DFT results

Th2Cu, (101) film, about 9 Å thick by PBEsol -> WF 3.28 eV